Simulation summary

Formula; Case; Method; Remark; Result
amorphous In-Ga oxide (In:Ga = 3:1); 108 O atoms, defect-free, quenched sample 8; r²SCAN; "not checked against measurements; a learned potential made the glass"; "O 1s XPS binding energy shift from the all-O average (initial-state approximation, mean of the 25 sites bonded to 2 In and 1 Ga) -0.08 eV; O 1s XPS binding energy shift from the all-O average (initial-state approximation, mean of the 7 sites bonded to 2 In and 2 Ga) -0.08 eV; initial-state O 1s core-level shift (CLS) from the mean binding energy of all O sites, averaged over the 14 with 3 In nearest neighbours -0.28 eV; O 1s XPS binding energy shift from the all-O average (initial-state approximation, mean of the 32 sites bonded to 3 In and 1 Ga) 0.17 eV; initial-state O 1s core-level shift (CLS) from the mean binding energy of all O sites, averaged over the 24 with 4 In nearest neighbours 0.07 eV; O 1s XPS binding energy shift from the all-O average (initial-state approximation, mean of the 4 sites bonded to 1 In and 2 Ga) 0.04 eV"
amorphous In-Ga-Zn oxide (In:Ga:Zn = 2:1:3); "13 O atoms (those within 4 Å of the defect) at an O vacancy holding one H (charge +1; as H on metal; the missing O was bonded to 1 Ga and 3 Zn; nearest metals Zn at 1.8 Å, Zn at 2.0 Å, Zn at 2.3 Å, Ga at 2.9 Å and Zn at 3.4 Å)"; r²SCAN; "not checked against measurements; a learned potential made the glass; without the cell's charged background, about 0.2 eV higher per unit of positive charge"; mean initial-state chemical shift in O 1s binding energy with respect to the same sites in the defect-free host 0.03 eV
amorphous gallium-zinc oxide (1:2 Ga:Zn); "16 O atoms (those within 4 Å of the defect) at an O vacancy with one H 2.6 Å away (charge -1; as H on metal; the missing O was bonded to 4 Zn; the metals nearest to the vacant site are Zn at 1.5 Å, Zn at 1.6 Å, Zn at 1.8 Å, Zn at 2.1 Å and Zn at 3.5 Å)"; r²SCAN; "not checked against measurements; a learned potential made the glass; metals trap two of the electrons, and in HSE06 such forms are almost never as stable as charge +1; without the cell's charged background, about 0.2 eV higher per unit of positive charge"; mean initial-state chemical shift in O 1s binding energy with respect to the same sites in the defect-free host -0.14 eV
amorphous indium-zinc oxide (1:2 In:Zn); "11 non-hydroxyl O atoms (those within 4 Å of the defect) at interstitial H (charge -1; as a hydroxyl; nearest metals Zn at 2.4 Å, Zn at 2.4 Å, Zn at 2.4 Å, Zn at 2.4 Å and In at 2.5 Å)"; r²SCAN; "not checked against measurements; a learned potential made the glass; it may ionize in a larger cell; metals trap two of the electrons, and in HSE06 such forms are almost never as stable as charge +1; without the cell's charged background, about 0.2 eV higher per unit of positive charge"; mean initial-state chemical shift in O 1s binding energy with respect to the same sites in the defect-free host -0.07 eV
amorphous In-Ga-Zn oxide (In:Ga:Zn = 2:3:1); "11 O atoms (those within 4 Å of the defect) at interstitial H (charge -1; as H on metal; nearest metals Ga at 1.6 Å, In at 1.9 Å, Ga at 2.9 Å, In at 3.3 Å and Ga at 3.4 Å)"; r²SCAN; "not checked against measurements; a learned potential made the glass; usually not the lowest form at this charge; includes a lasting rearrangement of the glass; without the cell's charged background, about 0.2 eV higher per unit of positive charge"; mean initial-state chemical shift in O 1s binding energy with respect to the same sites in the defect-free host 0.21 eV
a-InGaZnO (In:Ga:Zn = 5:1:3); "14 O atoms (those within 4 Å of the defect) at interstitial H (charge -1; as H on metal; nearest metals Zn at 1.7 Å, In at 1.9 Å, Zn at 2.6 Å, In at 3.2 Å and In at 3.3 Å)"; r²SCAN; "not checked against measurements; a learned potential made the glass; usually not the lowest form at this charge; includes a lasting rearrangement of the glass; without the cell's charged background, about 0.2 eV higher per unit of positive charge"; mean initial-state chemical shift in O 1s binding energy with respect to the same sites in the defect-free host -0.10 eV
amorphous gallium-zinc oxide (1:1 Ga:Zn); 90 O atoms, defect-free, melt-quenched sample 6; r²SCAN; "not checked against measurements; a learned potential made the glass"; "O 1s XPS binding energy shift from the all-O average (initial-state approximation, mean of the 34 sites bonded to 2 Ga and 1 Zn) 0.00 eV; O 1s XPS binding energy shift from the all-O average (initial-state approximation, mean of the 5 sites bonded to 2 Ga and 2 Zn) 0.60 eV; initial-state O 1s core-level shift (CLS) from the mean binding energy of all O sites, averaged over the 9 with 3 Ga nearest neighbours 0.36 eV; O 1s XPS binding energy shift from the all-O average (initial-state approximation, mean of the 22 sites bonded to 1 Ga and 2 Zn) -0.37 eV; O 1s XPS binding energy shift from the all-O average (initial-state approximation, mean of the 15 sites bonded to 1 Ga and 3 Zn) 0.18 eV"
amorphous gallium-zinc oxide (1:5 Ga:Zn); "15 O atoms (those within 4 Å of the defect) at an O vacancy holding one H (charge -1; as H on metal; the missing O was bonded to 4 Zn; nearest metals Zn at 1.6 Å, Zn at 1.8 Å, Zn at 1.8 Å, Zn at 2.5 Å and Zn at 3.4 Å)"; r²SCAN; "not checked against measurements; a learned potential made the glass; metals trap two of the electrons, and in HSE06 such forms are almost never as stable as charge +1; without the cell's charged background, about 0.2 eV higher per unit of positive charge"; mean initial-state chemical shift in O 1s binding energy with respect to the same sites in the defect-free host -0.11 eV